Calculated properties

Within r2SCAN, BiAuOSe [P21] is found to have an electron mass (along b) of 0.29 m_e, an electron mass (at 2° from a) of 0.52 m_e and an electron mass (at 2° from the normal to the ab plane) of 6.2 m_e.

Within r²SCAN+U, Na2Fe(SO4)F3 [P21/m] is found to have an electron mass (along b) of 42 m_e.

RbAgBiBr6 [C2] was studied in r²SCAN+rVV10, where its electron mass (along b) equals 7.5 m_e, its electron mass (along [101]) equals 11 m_e and its electron mass (at 3° from [10−1]) equals 32 m_e.

RbMnRuCl6 [P312] was studied in r²SCAN+U+rVV10, where its electron mass (in the ab plane) equals 3.8 m_e and its electron mass (along c) equals 39 m_e.